Q: What does r²SCAN+rVV10 on rev-vdW-DF2 geometries give for an ordered monolayer of the phosphonic acid C7H9O3P (R-PO(OH)2 → RPO3H* + H*, R = benzyl, H* on a surface anion) on bare α-Al2O3(0001) (3.41 molecules per nm², 2 per cell) (remark: not checked against measurements; protons moved, so the layer isn't quite the equation's product; includes a rearrangement of the surface)?
A: The reaction energy per molecule relative to the uncoated surface and gas-phase molecules (negative = favorable) is -4.25 eV.

Q: What does BEEF-vdW on rev-vdW-DF2 geometries give for an ordered monolayer of the amine C8H19N (R-NH2 → RNH2*, R = octyl) on pristine Ti(0001) (molecular coverage 5.39 nm⁻², 2 per periodic cell) (remark: not checked against measurements; r2SCAN+rVV10's magnetism here may be an artefact; without spin, though the layer may be magnetic)?
A: The reaction energy per molecule relative to the uncoated surface and gas-phase molecules (negative = favorable) is -1.11 eV.

Q: What does optB88-vdW on rev-vdW-DF2 geometries give for an ordered monolayer of the phosphonic acid C8H19O3P (R-PO(OH)2 → RPO3H* + H*, R = octyl, H* on a surface anion) on bare m-ZrO2(001) surface (molecular coverage 3.73 nm⁻², 1 per periodic cell) (remark: not checked against measurements; the surface may rebuild to a lower form)?
A: The reaction energy per molecule relative to the uncoated surface and gas-phase molecules (negative = favorable) is -4.22 eV.

Q: What does r²SCAN+rVV10 on rev-vdW-DF2 geometries give for an ordered monolayer of the phosphonic acid C18H39O3P (R-PO(OH)2 → RPO3H* + ½ H2, R = octadecyl) on bare Ir(111) (4.49 molecules per nm², 2 per cell) (remark: not checked against measurements; a thicker slab probably binds a little more strongly; a proton has passed between the heads, so the equation gives their average form)?
A: The reaction energy per molecule relative to the uncoated surface and gas-phase molecules (negative = favorable) is -2.83 eV.

Q: What does r²SCAN+rVV10 on rev-vdW-DF2 geometries give for an ordered monolayer of the carboxylic acid C12H25NO2 (R-COOH → RCOO* + H*, R = 11-aminoundecyl, H* on a surface anion) on bare GaN(10-10) (2.43 molecules per nm², 2 per cell) (remark: not checked against measurements)?
A: The reaction energy per molecule relative to the uncoated surface and gas-phase molecules (negative = favorable) is -4.58 eV.

Q: What does r²SCAN+rVV10 on rev-vdW-DF2 geometries give for an ordered monolayer of the silanetriol C18H40O3Si (O-H* + R-Si(OH)3 → O-Si(OH)2R* + H2O, R = octadecyl) on Si(111), with one OH on each top Si atom (3.91 molecules per nm², 2 per cell) (remark: not checked against measurements; the silanes aren't cross-linked)?
A: The reaction energy per molecule relative to the uncoated surface and gas-phase molecules (negative = favorable) is -2.24 eV.

Q: What does optB88-vdW on rev-vdW-DF2 geometries give for an ordered monolayer of the phosphonic acid C6H7O3P (R-PO(OH)2 → RPO3H* + ½ H2, R = phenyl) on pristine Pd(111) (molecular coverage 4.36 nm⁻², 2 per periodic cell) (remark: not checked against measurements; r2SCAN+rVV10's magnetism here may be an artefact; without spin, though the layer may be magnetic)?
A: The reaction energy per molecule relative to the uncoated surface and gas-phase molecules (negative = favorable) is -1.49 eV.

Q: What does optB88-vdW on rev-vdW-DF2 geometries give for an ordered monolayer of the thiol C11H24OS (R-SH → RS* + ½ H2, R = 11-hydroxyundecyl) on pristine Rh(111) (molecular coverage 4.02 nm⁻², 1 per periodic cell) (remark: not checked against measurements)?
A: The reaction energy per molecule relative to the uncoated surface and gas-phase molecules (negative = favorable) is -3.30 eV.

Task: estimate the BEEF-vdW on rev-vdW-DF2 geometries result for an ordered monolayer of the carboxylic acid C12H24O3 (R-COOH → RCOO* + H*, R = 11-hydroxyundecyl, H* on a surface anion) on bare monoclinic HfO2(001) (3.79 molecules per nm², 1 per cell) (remark: not checked against measurements; the surface may rebuild to a lower form; includes a rearrangement of the surface).
Answer: reaction energy per molecule relative to the uncoated surface and gas-phase molecules (negative = favorable) -2.44 eV

Q: What does rev-vdW-DF2 give for an ordered monolayer of the phosphonic acid C6H6F9O3P (R-PO(OH)2 → RPO3H* + ½ H2, R = 1H,1H,2H,2H-perfluorohexyl) on bare Ta(110) (2.61 molecules per nm², 1 per cell) (remark: not checked against measurements)?
A: The reaction energy per molecule relative to the uncoated surface and gas-phase molecules (negative = favorable) is -3.45 eV, the monolayer formation energy per unit area from the uncoated surface and the gas (negative if favourable) is -9.0 eV/nm² and the φ (uncoated substrate) is 5.02 eV.

Q: What does r²SCAN+rVV10 on rev-vdW-DF2 geometries give for an ordered monolayer of the phosphonic acid C11H26NO3P (R-PO(OH)2 → RPO3H* + ½ H2, R = 11-aminoundecyl) on bare Au(111) (3.92 molecules per nm², 2 per cell) (remark: not checked against measurements; without the herringbone reconstruction)?
A: The reaction energy per molecule relative to the uncoated surface and gas-phase molecules (negative = favorable) is -1.51 eV and the φ (uncoated substrate) is 5.30 eV.

Task: estimate the r²SCAN+rVV10 on rev-vdW-DF2 geometries result for an ordered monolayer of the amine C8H19N (R-NH2 → RNH2*, R = octyl) on pristine Ag(111) (molecular coverage 5.56 nm⁻², 2 per periodic cell) (remark: not checked against measurements; not every molecule is bonded to the surface).
Answer: reaction energy per molecule relative to the uncoated surface and gas-phase molecules (negative = favorable) -1.23 eV

Task: estimate the optB88-vdW on rev-vdW-DF2 geometries result for an ordered monolayer of the alcohol C4H10O (R-OH → RO* + ½ H2, R = butyl) on bare (100)-oriented TiN surface (molecular coverage 4.48 nm⁻², 2 per periodic cell) (remark: not checked against measurements).
Answer: reaction energy per molecule relative to the uncoated surface and gas-phase molecules (negative = favorable) -1.82 eV

Q: What does optB88-vdW on rev-vdW-DF2 geometries give for an ordered monolayer of the amine C10H6F17N (R-NH2 → RNH2*, R = 1H,1H,2H,2H-perfluorodecyl) on bare tetragonal SrTiO3(001), TiO2-ended (2.2 molecules per nm², 2 per cell) (remark: not checked against measurements)?
A: The reaction energy per molecule relative to the uncoated surface and gas-phase molecules (negative = favorable) is -2.48 eV.

Task: estimate the BEEF-vdW on rev-vdW-DF2 geometries result for an ordered monolayer of the amine C4H11N (R-NH2 → RNH2*, R = butyl) on uncoated wurtzite-phase ZnO (10-10) (molecular coverage 2.98 nm⁻², 1 per periodic cell) (remark: not checked against measurements).
Answer: reaction energy per molecule relative to the uncoated surface and gas-phase molecules (negative = favorable) -1.38 eV

Task: estimate the BEEF-vdW on rev-vdW-DF2 geometries result for an ordered monolayer of the thiol C6HF5S (R-SH → RS* + H*, R = pentafluorophenyl, H* on a surface anion) on bare rutile TiO2(110) (3.49 molecules per nm², 2 per cell) (remark: not checked against measurements; sensitive to the slab's thickness; not every molecule is bonded to the surface; protons moved, so the layer isn't quite the equation's product).
Answer: reaction energy per molecule relative to the uncoated surface and gas-phase molecules (negative = favorable) -0.73 eV

Q: What does BEEF-vdW on rev-vdW-DF2 geometries give for an ordered monolayer of C6H6O (R-OH → RO* + ½ H2, R = phenyl) on pristine Al(111) (molecular coverage 4.15 nm⁻², 2 per periodic cell) (remark: not checked against measurements; a thicker slab binds a little more weakly)?
A: The reaction energy per molecule relative to the uncoated surface and gas-phase molecules (negative = favorable) is -1.21 eV.

Q: What does optB88-vdW on rev-vdW-DF2 geometries give for an ordered monolayer of the thiol C6H6S (R-SH → RS* + ½ H2, R = phenyl) on pristine Nb(110) (molecular coverage 4.34 nm⁻², 2 per periodic cell) (remark: not checked against measurements)?
A: The reaction energy per molecule relative to the uncoated surface and gas-phase molecules (negative = favorable) is -3.12 eV.

Q: What does rev-vdW-DF2 give for an ordered monolayer of the phosphonic acid C11H26NO3P (R-PO(OH)2 → RPO3H* + ½ H2, R = 11-aminoundecyl) on pristine Mo(110) (molecular coverage 3.58 nm⁻², 1 per periodic cell) (remark: not checked against measurements)?
A: The reaction energy per molecule relative to the uncoated surface and gas-phase molecules (negative = favorable) is -3.61 eV, the monolayer formation energy per unit area from the uncoated surface and the gas (negative if favourable) is -12.9 eV/nm² and the φ (uncoated substrate) is 4.86 eV.

Q: What does optB88-vdW on rev-vdW-DF2 geometries give for an ordered monolayer of the aminosilane C10H17NSi (O-H* + R-SiMe2(NMe2) → O-SiMe2R* + HNMe2, R = phenyl) on hydroxylated rutile SnO2(110), with 4.7 terminal OH and 4.7 bridging OH per nm² (molecular coverage 3.11 nm⁻², 2 per periodic cell) (remark: not checked against measurements; sensitive to the slab's thickness)?
A: The reaction energy per molecule relative to the uncoated surface and gas-phase molecules (negative = favorable) is -0.61 eV.

Q: What does BEEF-vdW on rev-vdW-DF2 geometries give for an ordered monolayer of the alkyne C20H38 (C-H* + R-C≡CH → C-CH=CHR*, R = octadecyl) on diamond(111), with one H on each top C atom (3.65 molecules per nm², 1 per cell) (remark: not checked against measurements)?
A: The reaction energy per molecule relative to the uncoated surface and gas-phase molecules (negative = favorable) is -2.04 eV.

Q: What does optB88-vdW on rev-vdW-DF2 geometries give for an ordered monolayer of the thiol C4H10S (R-SH → RS* + ½ H2, R = butyl) on bare (110)-oriented RuAl surface (molecular coverage 5.32 nm⁻², 2 per periodic cell) (remark: not checked against measurements; r2SCAN+rVV10's magnetism here may be an artefact)?
A: The reaction energy per molecule relative to the uncoated surface and gas-phase molecules (negative = favorable) is -2.32 eV.

Q: What does r²SCAN+rVV10 on rev-vdW-DF2 geometries give for an ordered monolayer of the phosphonic acid C4H11O3P (R-PO(OH)2 → RPO3H* + ½ H2, R = butyl) on bare WC(0001), ending in W (molecular coverage 3.42 nm⁻², 1 per periodic cell) (remark: not checked against measurements)?
A: The reaction energy per molecule relative to the uncoated surface and gas-phase molecules (negative = favorable) is -2.90 eV and the φ (uncoated substrate) is 5.14 eV.

Q: What does optB88-vdW on rev-vdW-DF2 geometries give for an ordered monolayer of the alcohol C8H18O (R-OH → RO* + H*, R = octyl, H* on a surface anion) on uncovered β-Ga2O3 (010) surface (molecular coverage 1.46 nm⁻², 1 per periodic cell) (remark: not checked against measurements; the uncoated surface has a lower, rebuilt form; includes a rearrangement of the surface)?
A: The reaction energy per molecule relative to the uncoated surface and gas-phase molecules (negative = favorable) is -3.44 eV.